r²SCAN predicts that RuRh2Pt (space group P4/mmm) (remark: metallic, and in good metals electrons carry most of the heat) has an electronic thermal conductivity by Wiedemann Franz at 300 K of 87 W/(m K), a bulk over shear modulus of 1.84, a longitudinal sound speed of 5.83 km/s, a transverse sound speed of 3.27 km/s, a mean sound speed of 3.64 km/s, a Debye temperature of 450 K and a minimum lattice thermal conductivity of 1.2 W/(m K).
r2SCAN+rVV10 gives La₃Sb₂S (space group P3̄m1) (remark: metallic, and in good metals electrons carry most of the heat) an electronic thermal conductivity by Wiedemann Franz at 300 K (r2SCAN) of 15 W/(m K), a bulk over shear modulus of 1.77, a longitudinal sound speed of 4.32 km/s, a transverse sound speed of 2.45 km/s, a mean sound speed of 2.73 km/s, a Debye temperature of 257 K and a minimum lattice thermal conductivity of 0.51 W/(m K).
r²SCAN gives CaRuPtSi₂ (space group I4̄m2) (remark: metallic, and in good metals electrons carry most of the heat) an electronic thermal conductivity by Wiedemann Franz at 300 K of 60 W/(m K), a bulk over shear modulus of 1.54, a longitudinal sound speed of 5.78 km/s, a transverse sound speed of 3.41 km/s, a mean sound speed of 3.77 km/s, a Debye temperature of 438 K and a minimum lattice thermal conductivity of 1.1 W/(m K).
r²SCAN gives Mg3Pd4Al (space group I4/mmm) (remark: metallic, and in good metals electrons carry most of the heat) an electronic thermal conductivity by Wiedemann Franz at 300 K of 130 W/(m K), a bulk over shear modulus of 3.52, a longitudinal sound speed of 4.75 km/s, a transverse sound speed of 2.16 km/s, a mean sound speed of 2.43 km/s, a Debye temperature of 292 K and a minimum lattice thermal conductivity of 0.82 W/(m K).
r²SCAN gives Y₄MgZn₂Al (space group R3̄m) (remark: metallic, and in good metals electrons carry most of the heat) an electronic thermal conductivity by Wiedemann Franz at 300 K of 15 W/(m K), a bulk over shear modulus of 1.64, a longitudinal sound speed of 4.78 km/s, a transverse sound speed of 2.77 km/s, a mean sound speed of 3.07 km/s, a Debye temperature of 317 K and a minimum lattice thermal conductivity of 0.69 W/(m K).
r²SCAN gives Zr2ZnAl (space group P4/mmm) (remark: metallic, and in good metals electrons carry most of the heat) an electronic thermal conductivity by Wiedemann Franz at 300 K (PBEsol) of 22 W/(m K), a bulk over shear modulus of 4.13, a longitudinal sound speed of 4.86 km/s, a transverse sound speed of 2.08 km/s, a mean sound speed of 2.35 km/s, a Debye temperature of 263 K and a minimum lattice thermal conductivity of 0.71 W/(m K).
r²SCAN predicts that TaCr₂ (space group Fd3̄m) (remark: metallic, and in good metals electrons carry most of the heat) has an electronic thermal conductivity by Wiedemann Franz at 300 K of 19 W/(m K), a bulk over shear modulus of 3.11, a longitudinal sound speed of 5.67 km/s, a transverse sound speed of 2.69 km/s, a mean sound speed of 3.03 km/s, a Debye temperature of 377 K and a minimum lattice thermal conductivity of 1.1 W/(m K).
r²SCAN gives BaZnInGa₂ (space group Imm2) (remark: metallic, and in good metals electrons carry most of the heat) an electronic thermal conductivity by Wiedemann Franz at 300 K of 34 W/(m K), a bulk over shear modulus of 1.65, a longitudinal sound speed of 3.76 km/s, a transverse sound speed of 2.17 km/s, a mean sound speed of 2.41 km/s, a Debye temperature of 250 K and a minimum lattice thermal conductivity of 0.54 W/(m K).
r²SCAN predicts that SrMg2SnSi (space group I4mm) (remark: metallic, and in good metals electrons carry most of the heat) has an electronic thermal conductivity by Wiedemann Franz at 300 K (PBEsol) of 16 W/(m K), a bulk over shear modulus of 1.55, a longitudinal sound speed of 4.91 km/s, a transverse sound speed of 2.89 km/s, a mean sound speed of 3.20 km/s, a Debye temperature of 325 K and a minimum lattice thermal conductivity of 0.69 W/(m K).
r²SCAN predicts that LaFe4Al8 (space group I4/mmm) (remark: metallic, and in good metals electrons carry most of the heat) has an electronic thermal conductivity by Wiedemann Franz at 300 K (PBEsol) of 13 W/(m K), a bulk over shear modulus of 1.35, a longitudinal sound speed of 6.65 km/s, a transverse sound speed of 4.06 km/s, a mean sound speed of 4.49 km/s, a Debye temperature of 538 K and a minimum lattice thermal conductivity of 1.3 W/(m K).
r²SCAN predicts that Hf₅Al₂C₃ (space group R3̄m) (remark: metallic, and in good metals electrons carry most of the heat) has an electronic thermal conductivity by Wiedemann Franz at 300 K of 38 W/(m K), a bulk over shear modulus of 1.26, a longitudinal sound speed of 5.56 km/s, a transverse sound speed of 3.46 km/s, a mean sound speed of 3.81 km/s, a Debye temperature of 452 K and a minimum lattice thermal conductivity of 1.1 W/(m K).
r²SCAN predicts that Cu₅In (space group P6̄2m) (remark: metallic, and in good metals electrons carry most of the heat) has an electronic thermal conductivity by Wiedemann Franz at 300 K of 160 W/(m K), a bulk over shear modulus of 3.66, a longitudinal sound speed of 4.48 km/s, a transverse sound speed of 2.00 km/s, a mean sound speed of 2.26 km/s, a Debye temperature of 286 K and a minimum lattice thermal conductivity of 0.85 W/(m K).
r²SCAN gives LiRuSn₄ (space group I4/mcm) (remark: metallic, and in good metals electrons carry most of the heat) an electronic thermal conductivity by Wiedemann Franz at 300 K of 19 W/(m K), a bulk over shear modulus of 1.47, a longitudinal sound speed of 4.38 km/s, a transverse sound speed of 2.62 km/s, a mean sound speed of 2.90 km/s, a Debye temperature of 314 K and a minimum lattice thermal conductivity of 0.71 W/(m K).
r²SCAN gives Co₇NiSi₁₆ (space group Fm3̄m) (remark: metallic, and in good metals electrons carry most of the heat) an electronic thermal conductivity by Wiedemann Franz at 300 K of 79 W/(m K), a bulk over shear modulus of 2.41, a longitudinal sound speed of 7.75 km/s, a transverse sound speed of 4.00 km/s, a mean sound speed of 4.48 km/s, a Debye temperature of 574 K and a minimum lattice thermal conductivity of 1.6 W/(m K).
r²SCAN predicts that Sc₅SiS₄ (space group I4/m) (remark: metallic, and in good metals electrons carry most of the heat) has an electronic thermal conductivity by Wiedemann Franz at 300 K of 33 W/(m K), a bulk over shear modulus of 1.54, a longitudinal sound speed of 7.26 km/s, a transverse sound speed of 4.28 km/s, a mean sound speed of 4.74 km/s, a Debye temperature of 536 K and a minimum lattice thermal conductivity of 1.3 W/(m K).
r²SCAN gives AlB2-type YB₂ (remark: metallic, and in good metals electrons carry most of the heat) an electronic thermal conductivity by Wiedemann Franz at 300 K of 50 W/(m K), a bulk over shear modulus of 1.06, a longitudinal sound speed of 8.66 km/s, a transverse sound speed of 5.59 km/s, a mean sound speed of 6.14 km/s, a Debye temperature of 795 K and a minimum lattice thermal conductivity of 2.1 W/(m K).
r²SCAN predicts that Ta₂AuAl (space group I4/mmm) (remark: metallic, and in good metals electrons carry most of the heat) has an electronic thermal conductivity by Wiedemann Franz at 300 K of 53 W/(m K), a bulk over shear modulus of 3.52, a longitudinal sound speed of 4.26 km/s, a transverse sound speed of 1.93 km/s, a mean sound speed of 2.18 km/s, a Debye temperature of 254 K and a minimum lattice thermal conductivity of 0.69 W/(m K).
r²SCAN predicts that ordered Zr₀.₇₅Ti₀.₂₅Si (space group Pm) (remark: metallic, and in good metals electrons carry most of the heat) has an electronic thermal conductivity by Wiedemann Franz at 300 K of 34 W/(m K), a bulk over shear modulus of 1.51, a longitudinal sound speed of 7.27 km/s, a transverse sound speed of 4.31 km/s, a mean sound speed of 4.77 km/s, a Debye temperature of 553 K and a minimum lattice thermal conductivity of 1.3 W/(m K).
r²SCAN gives IrCu₂Al₄ (space group Cmmm) (remark: metallic, and in good metals electrons carry most of the heat) an electronic thermal conductivity by Wiedemann Franz at 300 K of 76 W/(m K), a bulk over shear modulus of 1.58, a longitudinal sound speed of 6.25 km/s, a transverse sound speed of 3.66 km/s, a mean sound speed of 4.05 km/s, a Debye temperature of 497 K and a minimum lattice thermal conductivity of 1.3 W/(m K).
r²SCAN gives VW (space group Pm-3m) (remark: metallic, and in good metals electrons carry most of the heat) an electronic thermal conductivity by Wiedemann Franz at 300 K of 92 W/(m K), a bulk over shear modulus of 4.30, a longitudinal sound speed of 5.01 km/s, a transverse sound speed of 2.11 km/s, a mean sound speed of 2.39 km/s, a Debye temperature of 292 K and a minimum lattice thermal conductivity of 0.87 W/(m K).
r²SCAN gives NbVMo₆ (space group P4/mmm) (remark: metallic, and in good metals electrons carry most of the heat) an electronic thermal conductivity by Wiedemann Franz at 300 K of 130 W/(m K), a bulk over shear modulus of 2.34, a longitudinal sound speed of 6.42 km/s, a transverse sound speed of 3.35 km/s, a mean sound speed of 3.75 km/s, a Debye temperature of 447 K and a minimum lattice thermal conductivity of 1.2 W/(m K).
r²SCAN predicts that LaPtGe₃ (space group I4mm) (remark: metallic, and in good metals electrons carry most of the heat) has an electronic thermal conductivity by Wiedemann Franz at 300 K of 37 W/(m K), a bulk over shear modulus of 2.45, a longitudinal sound speed of 4.23 km/s, a transverse sound speed of 2.18 km/s, a mean sound speed of 2.44 km/s, a Debye temperature of 266 K and a minimum lattice thermal conductivity of 0.64 W/(m K).
r²SCAN gives SrRh₄Si₃ (space group P4/mmm) (remark: metallic, and in good metals electrons carry most of the heat) an electronic thermal conductivity by Wiedemann Franz at 300 K of 45 W/(m K), a bulk over shear modulus of 1.56, a longitudinal sound speed of 5.11 km/s, a transverse sound speed of 3.01 km/s, a mean sound speed of 3.33 km/s, a Debye temperature of 389 K and a minimum lattice thermal conductivity of 0.95 W/(m K).
r²SCAN gives MgRhIrAl (space group F-43m) (remark: metallic, and in good metals electrons carry most of the heat) an electronic thermal conductivity by Wiedemann Franz at 300 K of 310 W/(m K), a bulk over shear modulus of 1.73, a longitudinal sound speed of 5.70 km/s, a transverse sound speed of 3.25 km/s, a mean sound speed of 3.62 km/s, a Debye temperature of 448 K and a minimum lattice thermal conductivity of 1.2 W/(m K).
r²SCAN predicts that ordered Hf₀.₅Ti₀.₅Ir (space group P4/mmm) (remark: metallic, and in good metals electrons carry most of the heat) has an electronic thermal conductivity by Wiedemann Franz at 300 K of 31 W/(m K), a bulk over shear modulus of 2.83, a longitudinal sound speed of 4.65 km/s, a transverse sound speed of 2.28 km/s, a mean sound speed of 2.56 km/s, a Debye temperature of 302 K and a minimum lattice thermal conductivity of 0.80 W/(m K).
r²SCAN predicts that MgTi₂Rh₃ (space group P4/mmm) (remark: metallic, and in good metals electrons carry most of the heat) has an electronic thermal conductivity by Wiedemann Franz at 300 K of 14 W/(m K), a bulk over shear modulus of 2.44, a longitudinal sound speed of 5.56 km/s, a transverse sound speed of 2.86 km/s, a mean sound speed of 3.20 km/s, a Debye temperature of 388 K and a minimum lattice thermal conductivity of 1.0 W/(m K).
r²SCAN predicts that SrAgSn (space group Imm2) (remark: metallic, and in good metals electrons carry most of the heat) has an electronic thermal conductivity by Wiedemann Franz at 300 K of 16 W/(m K), a bulk over shear modulus of 1.63, a longitudinal sound speed of 3.65 km/s, a transverse sound speed of 2.12 km/s, a mean sound speed of 2.35 km/s, a Debye temperature of 232 K and a minimum lattice thermal conductivity of 0.48 W/(m K).
r²SCAN predicts that BaRhIrP₂ (space group I4̄m2) (remark: metallic, and in good metals electrons carry most of the heat) has an electronic thermal conductivity by Wiedemann Franz at 300 K of 21 W/(m K), a bulk over shear modulus of 1.86, a longitudinal sound speed of 4.65 km/s, a transverse sound speed of 2.60 km/s, a mean sound speed of 2.90 km/s, a Debye temperature of 318 K and a minimum lattice thermal conductivity of 0.75 W/(m K).
r²SCAN gives Au₂Sn (space group I4/mmm) (remark: metallic, and in good metals electrons carry most of the heat) an electronic thermal conductivity by Wiedemann Franz at 300 K (PBEsol) of 62 W/(m K), a bulk over shear modulus of 4.68, a longitudinal sound speed of 2.95 km/s, a transverse sound speed of 1.20 km/s, a mean sound speed of 1.36 km/s, a Debye temperature of 149 K and a minimum lattice thermal conductivity of 0.40 W/(m K).
r²SCAN gives ZrAgAl₂ (space group P4/mmm) (remark: metallic, and in good metals electrons carry most of the heat) an electronic thermal conductivity by Wiedemann Franz at 300 K of 55 W/(m K), a bulk over shear modulus of 1.75, a longitudinal sound speed of 5.78 km/s, a transverse sound speed of 3.29 km/s, a mean sound speed of 3.66 km/s, a Debye temperature of 418 K and a minimum lattice thermal conductivity of 1.0 W/(m K).
r²SCAN gives Y₃Zn (space group P4/mmm) (remark: metallic, and in good metals electrons carry most of the heat) an electronic thermal conductivity by Wiedemann Franz at 300 K of 7.7 W/(m K), a bulk over shear modulus of 1.67, a longitudinal sound speed of 4.07 km/s, a transverse sound speed of 2.35 km/s, a mean sound speed of 2.61 km/s, a Debye temperature of 255 K and a minimum lattice thermal conductivity of 0.53 W/(m K).
r²SCAN predicts that YSc3Zn4 (space group P4/mmm) (remark: metallic, and in good metals electrons carry most of the heat) has an electronic thermal conductivity by Wiedemann Franz at 300 K of 22 W/(m K), a bulk over shear modulus of 1.69, a longitudinal sound speed of 5.18 km/s, a transverse sound speed of 2.98 km/s, a mean sound speed of 3.31 km/s, a Debye temperature of 366 K and a minimum lattice thermal conductivity of 0.85 W/(m K).